Crystal  Symmetry  System  Method  Remark  Result
hexagonal La2O3  P-3m1  Hf on La's site next to a vacancy of La, charge +1, spin 1/2, about C1 symmetry, nucleus: O with 1 O at 1.33 Å and 5 La at 2.75 to 2.95 Å, 1.33 Å from the atom with the most spin  HSE06 hybrid DFT  a lower, rearranged state exists  smallest-magnitude principal value of the ¹⁷O hyperfine tensor 32.8 MHz; ¹⁷O A-tensor eigenvalue of intermediate magnitude 37.3 MHz; largest-magnitude principal value of the ¹⁷O hyperfine tensor -171 MHz; A_iso^core(¹⁷O) 55.9 MHz
Si(110), with one H on each top Si atom, then modified (added HCl: 2.4 per nm²)  -  recoil ejection of Cl from the surface, kick along the outward normal to the Cl atom, which has 1 Cl-Si bond to the surface and lies 1.01 Å below the highest atom, 1.25 nm² cell at 0 K  r2SCAN meta-GGA  this method missed its lab check on differences between elements' cohesive energies  energy cost of removing a neutral chlorine atom with all atomic positions fixed 4.57 eV
interstitial C near the SiO₂/4H-SiC interfaces on both polar faces (model 3)  -  5.0 Å into the amorphous SiO2 from interface 2, the C face, (000-1), of 4H-SiC against SiO2, bonded to 1 O + 1 Si at charge +2, bonded to 1 O + 2 Si at charge -2, Fermi level at the VBM of 4H-SiC, against graphite  HISS  one site in one model; includes a wider rearrangement of the stack; not converged with the cell's size; not checked against measurements  E_f (q = +2) 3.43 eV
aq. HO₂⁻ oxidation of SiH₃-SnH₃ (Si-Sn bond, cluster model for SiGeSn)  -  extra explicit H2O: 3, etchant: 1 mol/L, reaction type: multistep oxidation  ωB97M-V/SMD//B3LYP-D4  this method missed its lab check; no saddle was found, so a constrained structure stands in for it; in ωB97M-V/SMD it lies below a neighboring minimum, so is no barrier from that side  Gibbs energy at 25 °C of the second transition state, where the silicon–tin bond breaks, referenced to infinitely separated reactants 17.2 kJ/mol
Sb-doped 2H-WSe₂ (P63/mmc) with 2.08% of Se sites substituted (6.7×10²⁰ cm⁻³)  -  ordered uncharged dopants in a bulk layered crystal, r2SCAN+rVV10-optimized lattice of the undoped material, spin-orbit effects ignored  LAK on r2SCAN+rVV10 geometries  the same calculation in HSE06 missed its lab check  optical effective mass of the undoped host at the same hole concentration in the rigid-band approximation 0.829 mₑ; unscreened intraband plasma energy ħω_p of the dopant-free host with the Fermi level rigidly shifted to the same hole density 1.06 eV
product complex of the gas-phase protolysis Pt(MeCp)(CH3)3 + CH3CH2OH → Pt(CH3CH2O)(CH3)3 + MeCpH  -  singlet; MeCpH: 1-methylcyclopentadiene  ωB97X-D3(BJ)  -  H–C separation for the bond created by the reaction 1.10 angstrom; H-C MBO (bond formed on reaction) 0.92
c-boron nitride  -  C_N-V_N associate, charge -1, spin 1/2, about Cs symmetry, nucleus: B with 3 N at 1.53 to 1.60 Å, with the most spin  DD-PBE0 on HSE06 geometries  the sign means little, as η is near 1  nuclear quadrupole coupling constant of ¹¹B 0.39 MHz
reaction Al(N(CH3)2)2Cl* → Al(N(CH3)2)Cl* + N(CH3)2* on Al/Cu-terminated θ-CuAl2(101)  -  -  harmonic transition-state theory on r2SCAN+rVV10//rev-vdW-DF2  the same calculation in rev-vdW-DF2 missed its lab check on barriers  log10 k_fwd (s⁻¹) at 200 °C 7.5; log10 k_fwd (s⁻¹) at 300 °C 8.6; log10 k_fwd (s⁻¹) at 400 °C 9.4; base-10 logarithm of the per-site reverse rate constant in s⁻¹ at 300 °C and unit coverages 8.2; log10 γ at 300 °C, γ = reaction probability per gas-surface collision 0.0
pristine Mo(110)  -  band of the antisymmetric N-C stretch of CH3 bonded to N (mixed with the rock of CH3 bonded to N; one mode per cell) at the reacting site before the step NMe2* + H* → HNMe2 (earlier: HNMe2 dissociates at a bond to H), in-plane cell area of 1.1 nm²  r2SCAN+rVV10  such values missed their lab check in r2SCAN+rVV10  harmonic frequency 1106 cm^-1
bulk solid phase of FeF₃  R-3c  etch reaction FeF3(s) + 2 HCl(g) → FeFCl2(g) + 2 HF(g)  ωB97M-V//r2SCAN+rVV10  only r2SCAN+rVV10 has a lab check's verdict  overall reaction energy, normalized per atom removed 2.41 eV
product complex of the gas-phase protolysis NiCp(NO) + CH3OH → Ni(CH3O)(NO) + CpH  -  in the singlet electronic state  PW6B95-D3(BJ)//ωB97X-D3(BJ)  not checked against measurements; spin-contaminated  H − H(separated reactants) at 298 K 93.8 kJ/mol
reaction Ir(EtCp)(cod)* → Ir(cod)* + (EtCp)* on Ir(111) precovered with 3.7 CO per nm²  -  1.61 nm² cell, cod: 1,5-cyclooctadiene  optB88-vdW//rev-vdW-DF2  the same calculation in rev-vdW-DF2 missed its lab check on clean surfaces' barriers; the barrier may be too high, as the path starts above the reactants' lowest state; DFT didn't follow the whole path  reaction barrier measured from the adsorbed reactant 1.18 eV
hydroxylated α-Al2O3(0001), with 15.3 bridging OH per nm²  -  band of the C-C stretch of CH2 bonded to C and Si (mixed with the C-C stretch of CH3 bonded to C; rock of CH3 bonded to C; the lower in wavenumber of 2 such; one mode per cell) at the reacting site after the step O-H* + Si(nPr)Cl3 → O-Si(nPr)Cl2* + HCl, 1.4 nm² cell  r2SCAN+rVV10  the product may have lower forms  mean length of the bonds involved in the stretch 1.533 angstrom; k∥ (Cartesian, interatomic, along the bond) 16.8 eV/Å²; relative contribution of the named vibration to the band 30 %
the reaction Al(C2H5)3* + ZrCpCl3* → Al(C2H5)3Cl* + ZrCpCl2* on Al-terminated D023-ZrAl3(110)  -  -  r2SCAN+rVV10//rev-vdW-DF2  the same calculation in rev-vdW-DF2 missed its lab check  activation energy Ea (reference: reactants adsorbed separately) 0.91 eV
[MoO₃(HPO₄)]²⁻ in aqueous solution  -  tetrahedral, singlet, ligand bound by 1 phosphoryl O, protonated at phosphoryl O; ligand, in any protonation state: phosphate  B3LYP-D4/C-PCM with no outer waters  -  O–H distance for the bond involving the most positive hydrogen atom 0.972 angstrom; zero-point energy 93.6 kJ/mol; ligancy of Mo 4
In(CH₃)₂(NH₂) + NH₃ → In(CH₃)(NH₂)₂ + CH₄ (gas-phase protonolysis)  -  -  PW6B95-D3(BJ)//ωB97X-D3(BJ)  -  heat of reaction ΔH at 298 K -32.4 kJ/mol
transition state of the gas-phase reaction Hf(CH3O)(MeCp)2(CH3) + SiH3NHSiH3 → Hf(N(SiH3)2)(CH3O)(MeCp)2 + CH4  -  singlet path; second reactant: a molecular model of an imide bridge; surface modeled: silicon nitride  ωB97X-D3(BJ)  -  magnitude of the imaginary vibrational frequency 1067 cm^-1; Mayer bond index of the additional Hf–H bond joining the two reactants 0.18; sum of Hirshfeld atomic charges Σq over the fragment from reactant 1 0.13 e
amorphous indium-gallium oxide (1:5 In:Ga)  -  O atom (bonded to 1 In and 2 Ga at 1.83 to 2.13 Å), pristine structure from quench run 5  HSE06 on r2SCAN geometries  such values missed their lab check; a learned potential made the glass  electric quadrupole coupling constant C_Q of the O-17 nucleus 5.29 MHz
a Si vacancy near the interface of SiO2 on Si0.75Ge0.25(110) strained to Si  -  2.9 Å into the Si0.75Ge0.25 from interface 1, at a site bonded to 2 Ge + 2 Si  HSE06 hybrid DFT  one site in one model  spin-only total magnetic moment of the supercell, charge state -2 0.00 μB; shortest Si-Si distance across the vacancy in charge state -2 2.46 angstrom
H_i near Al₂O₃/In-terminated InP(001)  -  4.4 Å into the amorphous Al2O3 from interface 1, the upper cation-terminated (001) face of InP against Al2O3, bonded to 1 O at charge +1, bonded to 2 Al at charge -1  HSE06 hybrid DFT  one site in one model; a metastable level; this method missed its lab check  Et − Ev (0/-1), InP 0.60 eV; energy from the 0/-1 defect transition level up to the InP CBM 0.72 eV; ε(0/-1) − E_VBM, a-Al₂O₃ 2.12 eV; E_CBM(a-Al₂O₃) − ε(0/-1) 3.32 eV
α-quartz SiO2  P3221  Zr on Si's site next to interstitial O, in its lowest form at each charge  HSE06 hybrid DFT  depends on the cell's size; not checked against measurements  relaxation volume at charge -2, Fermi level at the top of the valence band 43.8 Å3; trace of the relaxation volume tensor for q = -2, EF at the CBM 10.1 Å3; slope of defect formation energy vs. (001) biaxial tensile strain, charge state -2, Fermi level at VBM -161 meV/%; strain sensitivity of the defect formation energy under [100] uniaxial tensile stress, signed minimum over orientations (q = -2, Fermi level at VBM) -138 meV/%; strain coefficient of the formation energy (tension positive) for uniaxial loading along [100] with free lateral relaxation, most positive over orientations, charge -2, Fermi level at EV 5 meV/%
interfacial Os in the Cu(111)/Si₃N₄(0001) coincidence interface (beta polymorph of Si₃N₄)  -  0.50 nm² of interface per solute atom, surface cell ratio 9:1, relative rotation 0°, residual Si₃N₄ strain -0.3% / -0.3%  r2SCAN meta-GGA  not checked against measurements; an idealized interface, with no sites tried inside the Si3N4; the conductor would break within itself first; the fracture surfaces are metastable; includes a transfer of charge that parted faces wouldn't have  fracture-surface segregation energy of a solute from a substitutional site in bulk Cu to the Si₃N₄ fracture surface, negative if bound 0.88 eV
amorphous In-Ga-Zn-O (In:Ga:Zn = 1:2:1)  -  O atom (bonded to 2 Ga and 1 Zn at 1.88 to 1.95 Å), pristine structure from quench run 8  HSE06 on r2SCAN geometries  such values missed their lab check; a learned potential made the glass  electric quadrupole coupling constant C_Q of the O-17 nucleus 4.35 MHz
gas-phase dissociative electron attachment e⁻ + triaz → (CH3)2CHNNNC(CH3)2 + H⁻  -  parent molecule: the neutral radical of the 1,3-diisopropyltriazenido ligand  CCSD(T)//ωB97X-D3(BJ)  not checked against measurements  reaction threshold energy from thermochemistry at 0 K 0.73 eV
aqueous cleavage of the Ge-Ge bond of Ge(OGeH3)2(GeH3)-GeH3 (a cluster model of germanium under its native oxide) by HF  -  associative attack at 1 molar etchant, with 3 more water molecules included explicitly  ωB97M-V/C-PCM//B3LYP-D4  this method missed its lab check; no saddle was found, so a constrained structure stands in for it  ΔG_TS2 (Ge-Ge breaking, T = 25 °C, relative to the free reactants) 147.0 kJ/mol
CH₃I* → CH₃* + I* on the Sc/Si-terminated ScSi(010) surface (lattice constants c < a < b)  -  -  RPBE//rev-vdW-DF2  -  reaction barrier measured from the adsorbed reactant 0.14 eV; energy of the activated complex relative to the reactant in the gas phase -0.23 eV
gas-phase dissociation PH(NEt2)2 → P(NEt2)2 + H  -  -  r2SCAN-D4//ωB97X-D3(BJ)  not checked against measurements  bond dissociation energy (BDE) at 0 K 3.01 eV
the reaction Ru(tmm)(CO)3* → Ru(tmm)(CO)2* + CO* on Al-terminated RuAl(100) precovered with 16.1 H per nm²  -  1.61 nm² cell, tmm: trimethylenemethane  harmonic transition-state theory on optB88-vdW//rev-vdW-DF2  the same calculation in rev-vdW-DF2 missed its lab check on clean surfaces' barriers; may be too fast, as any rise to the separated fragments isn't counted  log10 k_fwd (s⁻¹) at 200 °C 11.5; log10 k_fwd (s⁻¹) at 300 °C 11.6; log10 k_fwd (s⁻¹) at 400 °C 11.7; log₁₀ of the reaction probability per gas-surface collision at 300 °C, without blocking by the layer 0.0
cubic aluminium antimonide  F4̄3m  antimony on the aluminum sublattice at the Al-core 90° Shockley partial dislocation, Burgers vector 1/6⟨112⟩, line along ⟨110⟩, glide plane (111), core structure: glide set, with the double-period reconstruction, one defect per 17.5 Å of line  r2SCAN meta-GGA  not checked against measurements  Fermi level above the bulk VBM at which the defect in the bulk changes between charge states +2 and +1 0.28 eV; Fermi level above the bulk VBM at which the defect in the bulk changes between charge states +1 and 0 0.71 eV
clean wurtzite ZnO(101̄0)  -  surface Zn atom (bonded to 3 O, and to F of the adsorbate; 1.0 Å below the adsorbate-free surface's top heavy atom; one of 3 alike) beside reacted MoF6 (split into F5MoO (with O from the slab, on Zn) and F (on Zn)), adsorption density 0.75 nm⁻²  r2SCAN+rVV10  other products may be lower  minimum Zn–O bond length 1.86 angstrom; largest bond length d(Zn–O) 1.96 angstrom; Zn–F(ads) bond length 2.04 angstrom
clean rhenium (0001) surface  -  ordered monolayer of the amine C4H11N (R-NH2 → RNH2*, R = butyl), Γ = 4.36 molecules nm⁻², 2/cell  optB88-vdW on rev-vdW-DF2 geometries  this kind of calculation missed its lab check; such changes were mostly too negative; noisy by about 0.05 eV  ΔΦ -2.79 eV
wurtzite aluminium nitride  -  Hf_Al-Ti_Al associate, charge +1, spin 1/2, about Cs symmetry, nucleus: Ti with 4 N at 1.94 to 2.08 Å, part of the defect and with the most spin  r2SCAN on HSE06 geometries  -  net unpaired spin inside the atomic Voronoi polyhedron 0.778 electrons